First-principles data

Within CCSD(T)//ωB97X-D3(BJ), the gas-phase dissociative electron attachment e⁻ + SiMe2I → SiMeI⁻ + CH3 (remark: not checked against measurements) is found to have a thermochemical threshold energy at 0 K of 1.17 eV.
the gas-phase ion-pair formation e⁻ + SnO → Sn⁺ + O⁻ + e⁻ was studied in CCSD(T)//ωB97X-D3(BJ) (remark: not checked against measurements), where its thermochemical threshold energy at 0 K equals 11.22 eV.
the gas-phase dissociative electron attachment e⁻ + AlMe2(OiPr) → AlMe(OiPr) + CH3⁻ was studied in PBE0-D3(BJ)//ωB97X-D3(BJ) (remark: not checked against measurements), where its thermochemical threshold energy at 0 K equals 3.45 eV.
the gas-phase dissociative electron attachment e⁻ + AlMe2(NH3) → AlMe2⁻ + NH3 was studied in B2GP-PLYP-D3(BJ)//ωB97X-D3(BJ) (remark: not checked against measurements), where its thermochemical threshold energy at 0 K equals 0.01 eV.
Within r2SCAN-D4//ωB97X-D3(BJ), the OH⁺ + B + 2e⁻ fragmentation channel of gas-phase B(OH) under electron ionization (remark: not checked against measurements) is found to have a thermochemical threshold energy at 0 K of 19.63 eV.
Within B2GP-PLYP-D3(BJ)//ωB97X-D3(BJ), the gas-phase dissociative ionization e⁻ + Mo(NtBu)(NMe2) → Mo(NMe2)⁺ + NtBu + 2 e⁻ (remark: not checked against measurements) is found to have a thermochemical threshold energy at 0 K of 11.21 eV.
Within r2SCAN-D4//ωB97X-D3(BJ), the gas-phase ion-pair formation e⁻ + RhF4 → RhF3⁺ + F⁻ + e⁻ (remark: not checked against measurements; a ground state's spin is unsure) is found to have a thermochemical threshold energy at 0 K of 11.33 eV.
the ionizing electron–Co(CO)3(NO) collision in the gas phase that yields the Co(CO)2(NO) cation, a neutral CO fragment and 2 free electrons was studied in B2GP-PLYP-D3(BJ)//ωB97X-D3(BJ) (remark: not checked against measurements), where its thermochemical threshold energy at 0 K equals 8.94 eV.
Within r2SCAN-D4//ωB97X-D3(BJ), the gas-phase dipolar dissociation e⁻ + AsF → As⁺ + F⁻ + e⁻ (remark: not checked against measurements; an atom's spin-orbit lowering may be too small) is found to have a thermochemical threshold energy at 0 K of 10.97 eV.
the gas-phase ion-pair formation e⁻ + BCl2(NHMe) → BCl2⁻ + NHMe⁺ (rearranged) + e⁻ was studied in B2GP-PLYP-D3(BJ)//ωB97X-D3(BJ) (remark: not checked against measurements), where its thermochemical threshold energy at 0 K equals 10.30 eV.
the gas-phase dissociative electron attachment e⁻ + HfCpF2 → HfF2⁻ + Cp was studied in r2SCAN-D4//ωB97X-D3(BJ) (remark: not checked against measurements), where its thermochemical threshold energy at 0 K equals 3.57 eV.
the TeO2⁺ + Cl + 2e⁻ channel in electron ionization of gaseous TeO2Cl was studied in CCSD(T)//ωB97X-D3(BJ) (remark: not checked against measurements; spin-contaminated), where its thermochemical threshold energy at 0 K equals 11.87 eV.